Calculated properties

When an O atom (bonded to 2 In, 1 Ga and 1 Zn; 2.77 Å from the defect) at an O vacancy holding two H (charge +2; as one H on metal and a hydroxyl; the missing O was bonded to 1 In and 3 Zn; nearest metals Zn at 1.9 Å, In at 1.9 Å, Zn at 2.0 Å, Zn at 3.1 Å and Zn at 3.2 Å) in amorphous InGaZnO4 of low density (4.75 g/cm³) is calculated with r2SCAN (remark: such values missed their lab check; a learned potential made the glass), the ¹⁷O quadrupolar coupling constant C_Q is 3.53 MHz and the electric-field-gradient (EFG) asymmetry η is 0.41.